Simulation summary

Rb₂Zn₃TeS₃ (space group Cc, no. 9) | r2SCAN+rVV10 | D_calc 4.22 g/cm3 | decomposition energy (negative if stable) 32 meV per atom | cohesion energy 3.10 eV per atom
SrBeCm₂O₅ (space group I4/mcm, no. 140) | hybrid DFT (HSE06) | computed band gap 4.84 eV
lithium beryllium chromium oxide (LiBe₂CrO₄) (space group P3m1, no. 156) | r2SCAN+U | maximum local moment m_max 2.33 μ_B | saturation magnetization 0.00 T | FM stabilisation energy against the most favourable competing order -99.2 meV per magnetic atom
tungsten osmium boride (WOsB₂) (space group Pmc2₁, no. 26) | DFT (r2SCAN) | incompressibility 360 GPa
BaBiO₂I (space group P4/mmm, no. 123) | r2SCAN+rVV10 | formation energy -1.94 eV per atom
HoScO₂Cl₂ (space group Pmmn, no. 59) | hybrid DFT (HSE06) (remark: 4f levels left out) | computed band gap 4.54 eV
Na2CaBi2O5 (space group P1) | hybrid DFT (HSE06) | computed E_g^dir 2.96 eV
lithium magnesium germanide (LiMgGe) (space group P-62m, no. 189) | DFT-PBE | atomic volume 17.7 Å³ per atom
intermetallic ZrTi₂Nb₆ (space group P-3m1, no. 164) | DFT-PBE | D_calc 7.47 g/cm3 | decomposition energy (negative if stable) 26 meV per atom | cohesion energy 6.50 eV per atom | D(E_F) 1.37 per eV per atom
As₂F₈ (space group P1, no. 1) | r2SCAN+D4 | formation energy -2.25 eV per atom
LuThFe4 (space group F-43m) | DFT (r2SCAN) | atomic volume 16.4 Å³ per atom
scandium titanium boride (ScTiB₄) (space group P6/mmm, no. 191) | DFT (r2SCAN) | D_calc 4.07 g/cm3 | decomposition energy (negative if stable) 2 meV per atom | cohesion energy 6.59 eV per atom | D(E_F) 0.24 per eV per atom
cobalt oxide (Co₇O₁₂) (space group R-3, no. 148) | r2SCAN+rVV10 | maximum local moment m_max 2.71 μ_B | saturation magnetization 0.50 T
MoSCl (space group F-43m, no. 216) | DFT-PBE | D_calc 4.61 g/cm3 | decomposition energy (negative if stable) 28 meV per atom | cohesion energy 4.52 eV per atom
iron vanadium oxide (Fe₂VO₄) (space group Imma, no. 74), element: V | PBEsol+U+V (U and V by linear response) | fundamental gap from Hubbard-corrected PBEsol (PBEsol+U+V) 2.64 eV
Be₁₂C₃N₄ (space group R3, no. 146) | DFT-PBE | total magnetic moment per atom 0.00 μB/atom
radium manganese rhenium oxide (Ra₂MnReO₆) (space group P-6m2, no. 187) | DFT (r2SCAN) | D_calc 9.45 g/cm3 | decomposition energy (negative if stable) 61 meV per atom | cohesion energy 5.44 eV per atom
Hf₁₂SeS₂ (space group R-3, no. 148) | DFT (r2SCAN) | atomic volume 21.1 Å³ per atom
HgPdF6 (space group R-3) | DFT (r2SCAN) | formation energy -1.54 eV per atom
H₂Si₃O₆ (space group P4₃2₁2, no. 96) | DFT (r2SCAN) | formation energy -2.40 eV per atom
CsBrF₆ (space group P6₃mc, no. 186) | DFT-PBE | D_calc 1.80 g/cm3 | decomposition energy (negative if stable) 33 meV per atom | cohesion energy 2.64 eV per atom
cesium copper iodide (CsCu₂I₃) (space group Cmcm, no. 63) | DFT (r2SCAN) | computed band gap 2.63 eV
cesium platinum bromide (Cs₂PtBr₅) (space group P4/mmm, no. 123) | r2SCAN+rVV10 | total magnetic moment per atom 0.00 μB/atom
tungsten chromium boride (W₂CrB₆) (space group Cmcm, no. 63), spin-unpolarized | DFT-PBE | incompressibility 294 GPa